DFT results

ZrV3C4 (R-3m), (11-20) slab, 7.5 Å film; HSE12s; WF 3.8 eV
TaIr5 (Cmmm), (010) surface, 11.6 Å film; HSE06 hybrid DFT; density of electronic states g(E) within roughly 0.2 eV on either side of the Fermi level 0.683 states/eV per atom
InGa2B2N5 (P1); DFT (PBEsol) (remark: doubtful: it relaxed to a cell whose proportions differ from the given one's by over 8%); ΔEf -0.5 eV atom⁻¹
Sn3Se4 (C2/m), (110) slab, 7.6 Å film; r²SCAN+D3(BJ)-ATM; E_vac − E_CBM 4.5 eV
PtV2Te6, two-dimensional (2D) nanosheet; DFT (PBEsol); density of electronic states g(E) within roughly 0.4 eV on either side of the Fermi level 0.617 states/eV per atom; spin polarization P close to the Fermi level -16.49 %; max. atomic spin moment ms 0.588 μ_B
LaPt2SnP (Cmme); r2SCAN meta-GGA (remark: doubtful: the average over energy may be far from the value at the Fermi level itself, and can even change the other way); density of electronic states g(E) within roughly 0.4 eV on either side of the Fermi level 0.455 states/eV per atom
Sc5Pd4Zn (P4/mmm), (110) slab, 4.6 Å film; DFT (PBEsol); density of electronic states g(E) within roughly 0.2 eV on either side of the Fermi level 0.892 states/eV per atom
AuSnSb (F-43m), Bi replacing Sb (Bi(Sb)), 1 in 8; r2SCAN meta-GGA; substitution energy E_sub 0.0 eV
Sr2AgBi (Fm-3m), neutral H interstitial, 32-atom cell, from the pure elements; DFT-LDA (remark: doubtful: it includes the strain energy of another functional's geometry); energy of formation 0.1 eV
Ca2MgZn3 (R-3m); HSE06 hybrid DFT; density of electronic states g(E) within roughly 0.4 eV on either side of the Fermi level 0.480 states/eV per atom
SiAsS (P-1), two-dimensional (2D) nanosheet, 4 layers; HSE06+D3 (remark: doubtful: the cell may not be fully relaxed); theoretical minimum direct energy gap 2.659 eV; orientationally averaged effective hole mass (harmonic average) 1.524 m_e
Au7Ag6 (R-3m), (10-11) slab, 9.3 Å film; vdW-DF-C09 (remark: doubtful: the k-mesh, or the interpolation on it, may be too coarse); density of electronic states g(E) within roughly 0.2 eV on either side of the Fermi level 0.249 states/eV per atom
Pb2CdS2Se (I4/mmm), Ga replacing Pb (Ga(Pb)), 1 in 10; HSE06 hybrid DFT; substitution energy E_sub 0.7 eV
bcc Cr, (311) slab, 3.8 Å film; PBEsol+SOC (remark: doubtful); WF 4.1 eV; vs measured: Cr (bcc, Im-3m): work function 4.6 eV
Y3AgPd2Si2Ge (Amm2); LAK (remark: doubtful: it includes the strain energy of another functional's geometry); formation energy referenced to the P-62m phases of Y3Ag3Si2Ge and Y3Pd3Si2Ge 5.327 meV per atom
La8Ag2Al (C2/m), (110) slab, 9.8 Å film; r²SCAN+SOC; E_surf 0.9 J m⁻²
LaY5Al4 (P4/mmm); BEEF-vdW; density of electronic states g(E) within roughly 0.2 eV on either side of the Fermi level 0.665 states/eV per atom
Sc4GeCBi (P21/m), neutral Ge self-interstitial (Ge(i)), 28-atom cell, from the pure elements; HSE06 hybrid DFT (remark: doubtful: it includes the strain energy of another functional's geometry); energy of formation 0.6 eV
LiLa2SbO6 (P21/c), (010) surface, 5.7 Å film; HSE06 hybrid DFT; IP 6.3 eV
Zr6AgGa (Pm-3); BLYP; density of electronic states g(E) within roughly 0.4 eV on either side of the Fermi level 0.975 states/eV per atom
ordered Ba0.5Ca1.5WO3F4 (P1); DFT (PBEsol); ΔEf -3.2 eV atom⁻¹
W3VS4Se4 (P3m1); r²SCAN+D3(BJ)-ATM; density of electronic states g(E) within roughly 0.4 eV on either side of the Fermi level 0.107 states/eV per atom; spin polarization P close to the Fermi level -40.03 %; max. atomic spin moment ms 0.973 μ_B
SbTeBr (P3m1); rVV10; average electron effective mass 0.17 m_e
Rh2PtSn (P4/mmm), neutral Sn vacancy, 32-atom cell; DFT (PBEsol); density of electronic states g(E) within roughly 0.4 eV on either side of the Fermi level 0.954 states/eV per atom